According to r2SCAN, Pd1 Ti7 (I4/mmm) has a closest Ti–Ti contact distance of 2.78 Å and a NN Ti–Pd separation of 2.79 Å.
According to r2SCAN, Sr3Mg2Zn (P4/mmm) (remark: metallic, and in good metals electrons carry most of the heat) has a B/G of 1.62, a speed of sound (longitudinal) of 3.67 km s⁻¹, a transverse acoustic velocity of 2.14 km s⁻¹, an average elastic wave velocity vm of 2.37 km s⁻¹, a characteristic Debye temperature Θ of 217 K and a lower limit of lattice thermal conductivity of 0.42 W m-1 K-1.
According to r2SCAN, Ge3 Si3 Ti10 (P-62m) has a resistivity × MFP, worst axis of 28.0 ×10⁻¹⁶ Ω m².
At the r2SCAN level, La1 Pd4 Sn2 Y1 (P-6m2) shows a V/N of 21.1 Å^3/atom.
At the r2SCAN level, Be1 Se2 Zn1 (Cm) shows a per-atom electron population of the occupied Zn(3d) states of 10, a Zn 3d-band center vs. VBM (occupied states) of -6.51 eV, a per-atom electron population of the occupied Se(4p) states of 4.8 and a Se 4p-band center vs. VBM (occupied states) of -2.75 eV.
According to r2SCAN+rVV10, Cd1 Sb1 Tl1 (Pnma) has a centroid of the occupied Sb 5s PDOS (EF = 0) of -9.17 eV, a per-atom electron population of the occupied Sb(5p) states of 4.0 and a centroid of the occupied Sb 5p PDOS (EF = 0) of -2.43 eV.
According to r2SCAN+rVV10 shifted to the HSE06 gap, CdIn2SiAs4 (I-42m) has a calculated absorption edge offset above Eg of 0.11 eV, a direct-transition absorption onset at α = 10 × 10⁴ cm⁻¹ of 2.24 eV, a linear absorption coefficient (direct transitions, 589 nm) of 7.5 per μm and a photovoltaic efficiency limit of a 0.5 μm film from direct optical transitions of 27.8 %.
At the r2SCAN level, Fr1 O10 Sr2 Ta3 (P4/mmm) shows an electron effective mass for density of states calculations of 0.87 mₑ, an effective density of states in the conduction band at 300 K of 2e+19 cm⁻³, an energy distance from the lowest conduction band to the next of 0.72 eV, a hole effective mass of 2.7 mₑ, a density-of-states mass md* for holes of 5.8 mₑ and an effective valence band density of states (300 K) of 3.5e+20 cm⁻³.
According to r2SCAN, Cu3InSe4 (I-42m) has an electronic density of states at the Fermi level N(EF) of 0.72 per eV per atom.
At the r2SCAN level, ZrNb2Sb (Cmcm) shows a real part ε1 of the complex permittivity for 633 nm light of 1.5 and an imaginary part of the dielectric constant at a wavelength of 633 nm of 20.
According to r2SCAN, Ag3 Au1 In2 (Cmmm) has an unscreened Drude plasma energy of 8.36 eV, a minimum unscreened plasma energy over polarizations of 8.06 eV, a lowest plasmon energy of 9.16 eV, a plasmonic quality factor −ε1/ε2 at 633 nm of 1.9, a solar absorptance αs (opaque) of 17 % and a T_vis of a 10 nm film of 27 %.
At the HSE06 level, As1 Ba2 Ca2 O1 Sb1 (I4mm) shows a calculated minimum direct band gap of 0.98 eV, a calculated fundamental gap including spin–orbit effects of 0.79 eV and a calculated min. direct gap (incl. SOC) of 0.79 eV.
According to r2SCAN+U, Li2V2(PO4)3 (P21/c) has an energy above the hull (EAH) of 13 meV atom⁻¹ and a crystal density of 3.03 g/cm^3.
At the r2SCAN level, Ir2 Ti1 (Cmmm) shows a reflectivity (450 nm) of 62 %, a reflectivity (550 nm) of 59 %, a reflectivity (633 nm) of 57 % and a reflectivity (650 nm) of 56 %.
At the r2SCAN level, Pd5 Si1 (Cm) shows a Pd 4d contribution to N(EF) in states per eV per Pd atom of 0.45 and a Si 3p contribution to N(EF) in states per eV per Si atom of 0.27.
At the r2SCAN level, Co1 Ru1 Sc2 (Fm-3m) shows an electronic density of states at the Fermi level N(EF) of 0.70 per eV per atom.
At the r2SCAN level, Cu1 N1 Y3 (Cmcm) (remark: metallic, and in good metals electrons carry most of the heat) shows a B/G of 2.17, a speed of sound (longitudinal) of 4.93 km s⁻¹, a transverse acoustic velocity of 2.63 km s⁻¹, an average elastic wave velocity vm of 2.94 km s⁻¹, a characteristic Debye temperature Θ of 318 K and a lower limit of lattice thermal conductivity of 0.75 W m-1 K-1.
At the HSE06 level, HfMo2O8 (P-3m1) shows a calculated bandgap energy of 4.79 eV.
At the GW (G0W0@r2SCAN) level, Al2AsP (P-4m2) shows a calculated minimum direct band gap of 2.50 eV, a quasi-particle pole strength at the valence band top of 0.78, a quasiparticle weight at the conduction band minimum of 0.80, a calculated fundamental gap including spin–orbit effects of 2.22 eV and a calculated min. direct gap (incl. SOC) of 2.44 eV.
According to r2SCAN, Cd1 Cu1 O8 Pu2 (Cmmm) has an effective mass of holes in the c direction of 2.3 mₑ, an effective hole mass parallel to a of 16 mₑ and a hole effective mass along the b axis of 33 mₑ.
According to r2SCAN, Sn1 Y6 Zn5 (Immm) has a real part ε1 of the complex permittivity for 633 nm light of 2.2 and an imaginary part of the dielectric constant at a wavelength of 633 nm of 22.
According to r2SCAN, Al1 Fe4 Ti5 (P4/mmm) has a heat of formation of -0.25 eV atom⁻¹.
At the r2SCAN level, Ga1 Mg1 Pd3 (Cmcm) shows an EFG tensor eigenvalue Vzz for Mg of 0.09 ×10²¹ V/m², a magnesium electric field gradient (EFG) asymmetry parameter of 0.96, a magnitude of CQ(Mg) of 0.438 MHz, a highest pure quadrupole resonance frequency of magnesium of 0.117 MHz, an EFG tensor eigenvalue Vzz for Ga of 1.14 ×10²¹ V/m² and a gallium electric field gradient (EFG) asymmetry parameter of 0.43.
According to r2SCAN, the 99Ru Mössbauer spectrum of La1 Ru1 Y1 (P2_1/c) has a δ(Ru) relative to metallic Ru of 0.27 mm/s, a nuclear quadrupole coupling constant of ruthenium of -0.29 mm/s, an EFG tensor eigenvalue Vzz for Ru of -3.74 ×10²¹ V/m² and a ruthenium electric field gradient (EFG) asymmetry parameter of 0.67.
According to r2SCAN, In3 Mg1 Pd2 (Cmcm) has an interband contribution to ε2 at 0.5 eV of 51, an interband contribution to ε2 at 0.75 eV of 64, an interband contribution to ε2 at 1 eV of 52, an interband contribution to ε2 at 1.25 eV of 37, an interband contribution to ε2 at 1.5 eV of 32 and an interband contribution to ε2 at 2 eV of 20.
At the r2SCAN+U+rVV10 level, Br5 K2 Mn1 Na1 (Cmc2_1) shows an electron effective mass for density of states calculations of 1.5 mₑ, an effective density of states in the conduction band at 300 K of 4.8e+19 cm⁻³, a CB1–CB2 separation within the CBM spin channel of 0.07 eV, a hole effective mass of 14 mₑ, a density-of-states mass md* for holes of 11 mₑ and an effective valence band density of states (300 K) of 9.2e+20 cm⁻³.
According to r2SCAN, Au1 B1 Pt3 (C2/m) has a Pt 5d contribution to N(EF) in states per eV per Pt atom of 0.31, an Au 5d contribution to N(EF) in states per eV per Au atom of 0.12 and a B 2p contribution to N(EF) in states per eV per B atom of 0.15.
According to r2SCAN, Co3 P2 Sr1 (C2/m) has an electronic density of states at the Fermi level N(EF) of 0.37 per eV per atom.
According to r2SCAN, Al1 Ba1 Ga1 (P4/nmm) has a resistivity × MFP, worst axis of 246 ×10⁻¹⁶ Ω m².
At the r2SCAN level, Sc2 Sn5 (Pmmn) shows an interband contribution to ε2 at 0.5 eV of 93, an interband contribution to ε2 at 0.75 eV of 67, an interband contribution to ε2 at 1 eV of 53, an interband contribution to ε2 at 1.25 eV of 42, an interband contribution to ε2 at 1.5 eV of 34 and an interband contribution to ε2 at 2 eV of 25.
At the r2SCAN level, Mg1 Mo1 Ru2 (P4/mmm) shows a reflectivity (450 nm) of 57 %, a reflectivity (550 nm) of 59 %, a reflectivity (633 nm) of 59 % and a reflectivity (650 nm) of 59 %.
At the r2SCAN level, TiMoB4 (Immm) shows a calculated bandgap energy of 0.00 eV.